Simulation summary

With LAK on r2SCAN geometries, we obtain for an O atom (bonded to 2 In and 1 Ga; 3.95 Å from the defect) at an O vacancy (charge 0; the missing O was bonded to 3 In and 1 Zn; nearest metals In at 1.7 Å, Zn at 2.0 Å, In at 2.5 Å, In at 2.9 Å and In at 2.9 Å) in InGaZnO4 in a low-density amorphous state at 5.53 g/cm³ (remark: such values missed their lab check; a learned potential made the glass) a quadrupole coupling C_Q of ¹⁷O of 4.50 MHz.